DFT results

According to r2SCAN, Sc₄RuCu₃ (P4/mmm, #123) has a formation energy of -0.38 eV/atom.